Computed values

With r²SCAN, we obtain for SrV2O6 (Pnma) a static dielectric constant of 15.6.

With r²SCAN, we obtain for GaAl3O6 (R-3) a static dielectric constant of 10.9.

Calculations on FeRhNbO6 (P4_2nm) with PBEsol+U yield a static dielectric constant of 56.0.

With r2SCAN+U and HSE06, we obtain for K2Mn(SeO4)2·2H2O (P-1) a static dielectric constant of 6.3.

Calculations on Li6Zr6HCl18 (P1) with r2SCAN and HSE06 yield a static dielectric constant of 9.4.

With r2SCAN and r2SCAN+rVV10, we obtain for KCu2NbSe4 (Ama2) a static dielectric constant of 10.3.

Calculations on CaInGaF6 (P312) with r²SCAN yield a static dielectric constant of 12.6.

Calculations on Rb2LaNb2O7Cl (P4/mmm) with r²SCAN yield a static dielectric constant of 58.4.

With r2SCAN+U and HSE06, we obtain for MnB2O4 (P2_1/c) a static dielectric constant of 11.3.

With r²SCAN, we obtain for HgAl2Se4 (Fd-3m) a static dielectric constant of 15.9.

With r2SCAN and r2SCAN+rVV10, we obtain for KSeCN (P2_1/c) a static dielectric constant of 4.9.

Calculations on Sr3O2(PO4) (Cmc2_1) with r2SCAN and HSE06 yield a static dielectric constant of 10.1.

Calculations on CdSnAsP (Cc) with r2SCAN and r2SCAN+rVV10 yield a static dielectric constant of 15.0.

With r2SCAN and HSE06, we obtain for spinel Co3S4 a static dielectric constant of 12.7.

With r2SCAN and r2SCAN+rVV10, we obtain for BaO (P6_3/mmc) a static dielectric constant of 17.8. As measured, BaO (rocksalt, Fm-3m) has a static permittivity of 34.

With r²SCAN, we obtain for Cu2CdSiSe3S (Cm) a static dielectric constant of 10.7.

Calculations on Bi14Mo5O36 (C2) with r²SCAN yield a static dielectric constant of 37.3.

Calculations on K4BeAs2 (R-3m) with r2SCAN and r2SCAN+rVV10 yield a static dielectric constant of 7.6.

With r²SCAN, we obtain for Ag2SiS3 (Cc) a static dielectric constant of 9.2.

Calculations on Be4Si2O7(OH)2 (Cmc21) with r²SCAN yield a static dielectric constant of 5.2.

With r2SCAN+U and HSE06, we obtain for BaVF6 (P-1) a static dielectric constant of 9.9.

Calculations on TiWO4 (P2/m) with r2SCAN+U and PBEsol+U yield a static dielectric constant of 60.0.

With r2SCAN and HSE06, we obtain for Mg2Al3CrS8 (R-3m) a static dielectric constant of 9.8.

Calculations on PtP2O6 (Pmna) with r²SCAN yield a static dielectric constant of 4.6.

Calculations on Sr2InGaO5 (Cmc2_1) with r²SCAN yield a static dielectric constant of 12.8.

Calculations on BiSbS3 (Pnma) with r2SCAN and r2SCAN+rVV10 yield a static dielectric constant of 47.8.

Calculations on KHC4O4Cl2 (P1) with r²SCAN yield a static dielectric constant of 5.7.

Calculations on Sr3Ga3Ge2NbO14 (P321) with r²SCAN yield a static dielectric constant of 14.9.

With r2SCAN and PBEsol+U, we obtain for Ru2O5 (C2/m) a static dielectric constant of 25.9.

Calculations on CaO2 (Pna21) with r²SCAN yield a static dielectric constant of 8.8.

Calculations on weberite-type Dy3TaO7 (C222_1) with r²SCAN yield a static dielectric constant of 22.0.

With r2SCAN and HSE06, we obtain for Gd2OS2 (P2_1/c) a static dielectric constant of 17.3.